PdNi2Si3 (space group P4mm) / PBEsol / density of states within about 0.4 eV of the Fermi level 0.301 states/eV per atom
C4Ta4Ti3V (space group P3m1), Nb on the Ti site (Nb_Ti) (site 1 of 3), 1 in every 12 substituted / r2SCAN / density of states within about 0.4 eV of the Fermi level 0.565 states/eV per atom
AsSn4Te7 (space group P-3m1) / HSE06 / density of states within about 0.4 eV of the Fermi level 0.381 states/eV per atom
Co5Fe3Pd2 (space group P3m1), Cu on the Fe site (Cu_Fe) (site 2 of 3), 11.1% Cu substitution / PBEsol / density of states within about 0.4 eV of the Fermi level 1.156 states/eV per atom / spin polarisation near the Fermi level -48.96 % / net spin moment of the cell 47.02 μB / largest spin moment on one atom 2.724 μB
CaO4Y (space group Cm), P on the O site (P_O) (site 2 of 4), 25% P substitution / OFR2 / density of states within about 0.4 eV of the Fermi level 0.303 states/eV per atom
Cu2GdO4 (space group I41/a), N on the O site (N_O), 1 in every 16 substituted / HSE06 / density of states within about 0.4 eV of the Fermi level 0.021 states/eV per atom / spin polarisation near the Fermi level 96.25 % / net spin moment of the cell 31 μB / largest spin moment on one atom 6.961 μB
Ge4Rh (space group P3121), In on the Ge site (In_Ge) (site 1 of 3), 1 in every 24 substituted / PBEsol / density of states within about 0.4 eV of the Fermi level 0.285 states/eV per atom
Co5Fe11 (space group P4/mmm) / PBEsol / density of states within about 0.4 eV of the Fermi level 0.681 states/eV per atom / spin polarisation near the Fermi level -9.92 % / largest spin moment on one atom 2.644 μB
IrO6W (space group Fm-3m), Nb on the W site (Nb_W), 1 in every 4 substituted / HSE06 / density of states within about 0.4 eV of the Fermi level 0.347 states/eV per atom
HfTe4W (space group Cm) / rVV10 / density of states within about 0.4 eV of the Fermi level 0.686 states/eV per atom / shear modulus (Hill average) 20.25 GPa / Young's modulus (Hill average) 52.05 GPa / Poisson's ratio (Hill average) 0.285
FeIn8La2 (space group P4/mmm), K on the La site (K_La), 1 in every 8 substituted / HSE06 (remark: not the ground state) / density of states within about 0.4 eV of the Fermi level 0.390 states/eV per atom / spin polarisation near the Fermi level -1.83 % / largest spin moment on one atom 3.107 μB
HfAu2In (space group Fm-3m), Pb substituting for In, 1 in 8 / HLE17 / density of states within about 0.4 eV of the Fermi level 0.399 states/eV per atom
Ba2SrZn (space group P4/mmm), neutral Sr-on-Ba antisite, 32-atom cell / r2SCAN+SOC / density of states within about 0.4 eV of the Fermi level 1.039 states/eV per atom
AlHfPt5 (space group P4/mmm) / LDA / density of states within about 0.4 eV of the Fermi level 0.363 states/eV per atom
MgYRh (space group P31m), Hf substituting for Y, 1 in 9 / r2SCAN-L / density of states within about 0.4 eV of the Fermi level 0.589 states/eV per atom
CuNb4RuW2 (space group R-3m), Mo on the W site (Mo_W), 1 in every 8 substituted / r2SCAN / density of states within about 0.4 eV of the Fermi level 0.547 states/eV per atom